Within HSE06, Pb2KCuS2F2 [P-4m2, #115] (remark: doubtful) is found to have a hole effective mass (harmonic mean over directions) of 0.995 m₀. FeNb2S6 [Cm] (+1.6% uniaxial strain along [010], other dimensions held) was studied in rVV10 (remark: doubtful), where its hole effective mass (harmonic mean over directions) equals 1.988 m₀. Rb6GaBAs4 [C2, #5] (on the lattice of Cs6GaBAs4) was studied in PBEsol, where its hole effective mass (harmonic mean over directions) equals 1.757 m₀. high-temperature hexagonal BaAl2O4 (+2.4% uniaxial strain along [0001], other dimensions held) was studied in r²SCAN (remark: doubtful), where its hole effective mass (harmonic mean over directions) equals 2.080 m₀. Tl2CdSiS4 [I-42m] was studied in r²SCAN, where its hole effective mass (harmonic mean over directions) equals 0.811 m₀, its modulus of rigidity (Hill average) equals 12.15 GPa, its Hill Young's modulus EH equals 32.51 GPa, its C11 equals 52.09 GPa and its C12 equals 19.37 GPa. PbCdSe2 [P3m1, #156] (at 2 GPa) was studied in LDA, where its hole effective mass (harmonic mean over directions) equals 0.909 m₀. Lu2S2Te [Immm, #71] was studied in rSCAN, where its hole effective mass (harmonic mean over directions) equals 0.334 m₀. Within GLLB-SC, rutile SnO2 (-2.25% biaxial strain in the (100) plane) is found to have a hole effective mass (harmonic mean over directions) of 1.760 m₀. Ba2LaAcO4Br2 [Amm2, #38] was studied in r²SCAN+rVV10 (remark: doubtful), where its hole effective mass (harmonic mean over directions) equals 1.972 m₀. Be2Ge2P3As [C2] was studied in r²SCAN, where its hole effective mass (harmonic mean over directions) equals 0.259 m₀, its modulus of rigidity (Hill average) equals 67.51 GPa, its Hill Young's modulus EH equals 161.2 GPa, its Poisson's ratio νH in the Hill approximation equals 0.194 and its isotropic aggregate VP equals 6.825 km s⁻¹. C5H6N2S5 [P-1, #2] was studied in r²SCAN+D3(BJ) (remark: doubtful), where its hole effective mass (harmonic mean over directions) equals 4.124 m₀. Within r²SCAN, Al5InP2As4 [P3m1, #156] is found to have a hole effective mass (harmonic mean over directions) of 0.314 m₀. Within optB88-vdW, C19H14F6N2 [P-1] (remark: doubtful) is found to have a hole effective mass (harmonic mean over directions) of 6.023 m₀. SnC2N2O2 [P-1] was studied in r²SCAN+rVV10, where its hole effective mass (harmonic mean over directions) equals 1.124 m₀. Within AM05, ScAgSe2 [P-3m1, #164] (+2.25% biaxial strain in the (10-10) plane, other dimensions held) is found to have a hole effective mass (harmonic mean over directions) of 0.271 m₀, a ΔE vs. the undeformed cell of 10.54 meV per atom and a mean in-plane normal stress in the tension-positive convention of 3.244 GPa. Within r²SCAN+D3(BJ), P8S9 [R-3m, #166] is found to have a hole effective mass (harmonic mean over directions) of 0.425 m₀. Within PBEsol, HgMg4Se2Te3 [R3m, #160] (+1.6% uniaxial strain along [11-20]) is found to have a hole effective mass (harmonic mean over directions) of 0.226 m₀, a ΔE vs. the undeformed cell of 0.890 meV per atom and a σ (uniaxial, tension positive) of 0.583 GPa. Mg2AgAlS4 [Aem2, #39] was studied in r²SCAN (remark: doubtful), where its hole effective mass (harmonic mean over directions) equals 1.215 m₀. Within PBEsol, BaMgYTaO6 [F-43m, #216] is found to have a hole effective mass (harmonic mean over directions) of 1.231 m₀. Mg6SSeTe4 [P3m1] (+2.25% shear strain between [0001] and [11-20]) was studied in r²SCAN, where its hole effective mass (harmonic mean over directions) equals 0.611 m₀, its ΔE vs. the undeformed cell equals 0.603 meV per atom and its shear stress τ equals 0.283 GPa. C3I3N3 [R-3c, #167] (at 3 GPa) was studied in r²SCAN+rVV10 (remark: doubtful), where its hole effective mass (harmonic mean over directions) equals 1.836 m₀. Sr2Ca2Bi2Se [I4/mmm] was studied in OFR2, where its hole effective mass (harmonic mean over directions) equals 0.212 m₀ and its median energy of optical transitions equals 2.817 eV. GaAl3P2Sb2 [Amm2, #38] was studied in LDA, where its hole effective mass (harmonic mean over directions) equals 0.175 m₀. Within GFN1-xTB (tight binding), willemite-II Si3N4 (+1% biaxial strain in the (001) plane) (remark: doubtful) is found to have a hole effective mass (harmonic mean over directions) of 2.394 m₀. RbPbBi [P63mc, #186] was studied in rSCAN, where its hole effective mass (harmonic mean over directions) equals 0.251 m₀. Al4SnSiSe2 [I-4, #82] was studied in r²SCAN, where its hole effective mass (harmonic mean over directions) equals 0.491 m₀. BaNa2SiS3Se [P1, #1] was studied in SG4, where its hole effective mass (harmonic mean over directions) equals 1.207 m₀. Within r²SCAN+D4, C6H3F3 [C2/c] (at 6 GPa) (remark: doubtful) is found to have a hole effective mass (harmonic mean over directions) of 3.403 m₀. B2Al3As4Sb [Imm2, #44] was studied in TASK (remark: doubtful), where its hole effective mass (harmonic mean over directions) equals 0.349 m₀. SrS [Pm-3m, #221] (at 4.5 GPa) was studied in AM05, where its hole effective mass (harmonic mean over directions) equals 0.384 m₀. CaC4O4 [I41/amd, #141] (-1.6% uniaxial strain along [100]) was studied in PBEsol (remark: doubtful), where its hole effective mass (harmonic mean over directions) equals 2.562 m₀. Within WC, LaLiCdAs2 [P3m1] (-0.75% biaxial strain in the (0001) plane) is found to have a hole effective mass (harmonic mean over directions) of 0.230 m₀.